Calculated properties

r2SCAN predicts that AuGd$_2$Ge (Amm2) has a largest atomic moment of 7.14 μB, a magnetisation of 1.76 T, a size of the spin polarisation at Fermi level of 59 % and a lead of parallel spins over the best other order of 7 meV per magnetic atom.